Computed values

the Ru(PF₃)₃⁻ + H dissociation channel of isolated RuH(PF₃)₃⁻ was studied in ωB97M-V//ωB97X-D3(BJ) (remark: not checked against measurements), where its dissociation energy at 0 K equals 3.18 eV.